{"formula": "tetragonal ZrSi5N8", "sg": "I-4", "xc": "PBE", "lattice parameter a [Å]": 6.717, "unit-cell parameter c [Å]": 6.658}
{"formula": "rhombohedral GaAlAsSb", "sg": "R3m", "case": "oxygen substituting for arsenic, 1 in 7", "xc": "PBE", "lattice parameter a [Å]": 4.155, "unit-cell parameter c [Å]": 20.78, "avg. dopant–NN distance (4 neighbors) [Å]": 2.253, "ΔV_atom/V_atom [%]": -3.096}
{"formula": "orthorhombic ordered AlP0.6As0.4", "sg": "Imm2", "xc": "PBEsol", "lattice parameter a [Å]": 3.932, "lattice parameter b [Å]": 19.65, "unit-cell parameter c [Å]": 5.554, "calculated density [g/cm³]": 2.923, "average distance from each atom to its closest neighbor [Å]": 2.389, "minimum atomic pair distance r_min [Å]": 2.373}
{"formula": "rhombohedral K4HgP2", "sg": "R-3m", "case": "strontium substituting for potassium (10-fold site), 1 in 16", "xc": "r2SCAN", "lattice parameter a [Å]": 5.637, "unit-cell parameter c [Å]": 26.88, "avg. dopant–NN distance (10 neighbors) [Å]": 3.624, "ΔV_atom/V_atom [%]": -1.433}